crystal	case	method	remark	result
gaseous RuOF	10 Pa diluted in 100 Pa N2	unimolecular rate theory on ωB97M(2)//PBE0-D3(BJ)	the same calculation in ωB97M-V missed its lab check on main-group rates; the fastest channel needs a change of spin, so may be far slower; a ground state's spin is unsure; spin-orbit coupling is treated only roughly	upper-limit log10 k_tot (k_tot in s⁻¹), single-step unimolecular dissociation, all channels, 100 °C -58.2; upper-limit log10 k_tot (k_tot in s⁻¹), single-step unimolecular dissociation, all channels, 200 °C -43.9; upper-limit log10 k_tot (k_tot in s⁻¹), single-step unimolecular dissociation, all channels, 300 °C -34.6; upper-limit log10 k_tot (k_tot in s⁻¹), single-step unimolecular dissociation, all channels, 400 °C -28.1
gaseous CH3CH2CH2N(CH3)CH3	10 Pa diluted in 100 Pa N2	unimolecular rate theory on PBE0-D3(BJ)	the same calculation in ωB97M-V missed its lab check on main-group rates	upper-limit log10 k_tot (k_tot in s⁻¹), single-step unimolecular dissociation, all channels, 100 °C -22.7; upper-limit log10 k_tot (k_tot in s⁻¹), single-step unimolecular dissociation, all channels, 200 °C -13.5; upper-limit log10 k_tot (k_tot in s⁻¹), single-step unimolecular dissociation, all channels, 300 °C -7.5; upper-limit log10 k_tot (k_tot in s⁻¹), single-step unimolecular dissociation, all channels, 400 °C -3.3; minimum possible temperature for the overall single-step unimolecular decomposition rate to reach 0.01 s⁻¹ 440 °C